- KLiCrO4 in I-4, Ta substituting for Cr, 1 in 4: HISS total spin magnetic moment of the cell 1 Bohr magnetons